Task: estimate the HSE06 result for In on Si's site with added H near the interface of pseudomorphic Si0.75Ge0.25 on Si(001) (at a depth of 3.4 Å in the Si0.75Ge0.25 from interface 1) (remark: one site in one model; not checked against measurements).
Answer: E_B for H relative to H_i 8.3 Å into Si0.75Ge0.25 (E_F at Si0.75Ge0.25 VBM, E_B > 0 bound) 1.01 eV, binding energy of H (positive for bound) referenced to the H interstitial 8.3 Å deep in Si0.75Ge0.25, E_F at midgap of Si0.75Ge0.25 1.01 eV and binding energy of H (positive for bound) referenced to the H interstitial 8.3 Å deep in Si0.75Ge0.25, E_F at the conduction-band minimum of Si0.75Ge0.25 0.11 eV

Task: estimate the HSE06 result for a regular Si-Si bond with an added H atom near the SiO2/Si0.75Ge0.25(001) interface, Si0.75Ge0.25 strained to Si (at a depth of 1.6 Å in the Si0.75Ge0.25 from interface 1) (remark: one site in one model; its depth differs with its charge; not checked against measurements).
Answer: binding energy of H (positive for bound) referenced to the H interstitial 8.3 Å deep in Si0.75Ge0.25, E_F at the conduction-band minimum of Si0.75Ge0.25 0.13 eV